Computed values

(101) surface of α-cristobalite SiO2 with 4.9 Q³ silanols/nm², band of the symmetric N-C stretch of CH3 bonded to N (3 modes per cell) at the reacting site after the step Mg-O-H* + Hf(NMe2)4 → Mg-O-Hf(NMe2)3* + HNMe2 (earlier: MgCp2 binds at O-H and loses Cp as CpH, then H2O replaces the grafted group's Cp with OH, releasing CpH), 1.6 nm² supercell / PBEsol (remark: not checked against measurements; the product may have lower forms; rough, from few k-points) / in-plane IR intensity per cell (x + y) 280 km/mol